When I* on Al-terminated RuAl(100) with O preadsorbed at a coverage of 13.0 nm⁻² (1.07 nm² of surface per periodic cell) is calculated with RPBE//rev-vdW-DF2 (remark: the same calculation in rev-vdW-DF2 missed its lab check on clean surfaces; the surface itself rearranges; the layer rearranges into a lower form than its reference; the layer has a lower arrangement that the search missed; may include a further rebuilding of the surface), the binding energy to the surface (negative if bound) is -1.80 eV.
We ran r2SCAN+rVV10 on the ligand transfer F* + CH3COCl → Cl* + CH3COF, which hands Cl to a top Zr atom (originally bonded to 6 F) on (100) crystal plane of beta-phase ZrF4, as a surface (simulation cell with a 1.54 nm² cross-section parallel to the surface) and found that its d_Cl-Zr (new bond, product) is 2.32 Å.